When Cmmm Ta5B6(010) on P21/m ZrTe3(001) is calculated with r²SCAN+rVV10, the minimum distance across the interface d_min is 2.27 angstrom.
When RhSi(100) deposited on Bi12GeO20(100) is calculated with r²SCAN+rVV10, the minimum distance across the interface d_min is 1.68 angstrom and the interfacial dipole energy is 0.18 eV.
We ran r²SCAN+rVV10 on YB4(110) deposited on CaF2(111) and found that its minimum distance across the interface d_min is 1.49 angstrom and its interfacial dipole energy is 1.78 eV.
We ran r²SCAN+rVV10 on Im-3m Mo(110) on P-4m2 InGaSb2(100) [zincblende (110)] and found that its minimum distance across the interface d_min is 2.55 angstrom and its interfacial dipole energy is 0.47 eV.
When Pm-3m NbRh3(100) on Pa-3 RuS2(100) is calculated with r²SCAN+rVV10, the minimum distance across the interface d_min is 2.22 angstrom and the interfacial dipole energy is 0.26 eV.
We ran r²SCAN+rVV10 on R-3m PdCoO2(0001) on Fm-3m CaF2(111) and found that its minimum distance across the interface d_min is 2.17 angstrom and its interfacial dipole energy is 1.02 eV.
We ran r²SCAN+rVV10 on In(101) deposited on ZnSnAs2(101) and found that its minimum distance across the interface d_min is 2.69 angstrom and its interfacial dipole energy is -0.61 eV.
We ran r²SCAN+rVV10 on Fm-3m AcH2(111) on P63mc CdSe(10-10) and found that its minimum distance across the interface d_min is 3.13 angstrom and its interfacial dipole energy is -2.17 eV.
We ran r²SCAN+rVV10 on CoSi2(110) deposited on polar orthorhombic ZrO2(110) and found that its minimum distance across the interface d_min is 1.71 angstrom and its interfacial dipole energy is 2.02 eV.
We ran r²SCAN+rVV10 on Al(100) deposited on Na3OCl(100) and found that its minimum distance across the interface d_min is 1.81 angstrom and its interfacial dipole energy is 2.87 eV.
We ran r²SCAN+rVV10 on NbIr(110) deposited on CaGa2As2(10-14) and found that its minimum distance across the interface d_min is 2.46 angstrom and its interfacial dipole energy is 1.08 eV.
When Cr2AlC(0001) deposited on La2O2Se(01-11) is calculated with r²SCAN+rVV10, the minimum distance across the interface d_min is 2.04 angstrom and the interfacial dipole energy is 2.22 eV.
When Pd(111) deposited on TeO3(0001) is calculated with r²SCAN+rVV10, the minimum distance across the interface d_min is 1.97 angstrom and the interfacial dipole energy is -2.79 eV.
When WSi2(101) deposited on Sb2Te3(0001) is calculated with r²SCAN+rVV10, the minimum distance across the interface d_min is 2.48 angstrom and the interfacial dipole energy is 0.55 eV.
We ran r²SCAN+rVV10 on P213 CoSi(110) on Ia-3 Gd2O3(110) and found that its minimum distance across the interface d_min is 1.68 angstrom and its interfacial dipole energy is 2.93 eV.
We ran r²SCAN+rVV10 on PtSn2(110) deposited on PtS(110) and found that its minimum distance across the interface d_min is 2.57 angstrom and its interfacial dipole energy is -0.90 eV.
We ran r²SCAN+rVV10 on Fm-3m Pt(100) on C2/m MgMoO4(110) and found that its minimum distance across the interface d_min is 2.10 angstrom and its interfacial dipole energy is 1.30 eV.
We ran r²SCAN+rVV10 on Fm-3m CoSi2(111) on Immm Na2PtO2(010) and found that its minimum distance across the interface d_min is 1.77 angstrom and its interfacial dipole energy is 2.56 eV.
We ran r²SCAN+rVV10 on Ir2P(110) deposited on Ag2GeO3(001) and found that its minimum distance across the interface d_min is 2.04 angstrom and its interfacial dipole energy is -0.95 eV.
We ran r²SCAN+rVV10 on Ti3O(0001) deposited on K2S(111) and found that its minimum distance across the interface d_min is 2.47 angstrom and its interfacial dipole energy is 3.73 eV.
We ran r²SCAN+rVV10 on Ho(10-10) deposited on Pb2ZrTiO6(110) [perovskite (100)] and found that its minimum distance across the interface d_min is 2.16 angstrom and its interfacial dipole energy is 0.52 eV.
We ran r²SCAN+rVV10 on hexagonal YSi2(10-10) deposited on Cs2HgO2(001) and found that its minimum distance across the interface d_min is 3.62 angstrom and its interfacial dipole energy is 1.79 eV.
When NdSb(100) deposited on RbLaO2(0001) is calculated with r²SCAN+rVV10, the minimum distance across the interface d_min is 3.91 angstrom and the interfacial dipole energy is 2.22 eV.
We ran r²SCAN+rVV10 on WC(10-11) deposited on ZnAs(010) and found that its minimum distance across the interface d_min is 2.35 angstrom and its interfacial dipole energy is -0.43 eV.
When ZrRu(100) deposited on ferroelectric orthorhombic HfO2(100) is calculated with r²SCAN+rVV10, the minimum distance across the interface d_min is 2.11 angstrom and the interfacial dipole energy is 0.39 eV.
We ran r²SCAN+rVV10 on Cmcm ZrSi(010) on I4/mmm SnF4(001) and found that its minimum distance across the interface d_min is 2.20 angstrom and its interfacial dipole energy is -2.59 eV.
When AgYTe2(001) deposited on trigonal GeO2(10-11) is calculated with r²SCAN+rVV10, the minimum distance across the interface d_min is 2.06 angstrom.
When LaPd3(100) deposited on PbS(100) is calculated with r²SCAN+rVV10, the minimum distance across the interface d_min is 2.82 angstrom and the interfacial dipole energy is -1.21 eV.
We ran r²SCAN+rVV10 on TiSi2(001) (Cmcm) deposited on Ag2O(110) and found that its minimum distance across the interface d_min is 1.64 angstrom and its interfacial dipole energy is 0.06 eV.
When HfIr3(110) deposited on La2Zr2O7(110) is calculated with r²SCAN+rVV10, the minimum distance across the interface d_min is 2.01 angstrom and the interfacial dipole energy is 1.02 eV.
We ran r²SCAN+rVV10 on Fm-3m DyH2(111) on Cmcm BaPdS2(110) and found that its minimum distance across the interface d_min is 1.67 angstrom and its interfacial dipole energy is 0.05 eV.
We ran r²SCAN+rVV10 on P63/mmc ZrNi3(10-11) on R-3m Th3N4(0001) and found that its minimum distance across the interface d_min is 1.93 angstrom and its interfacial dipole energy is 1.26 eV.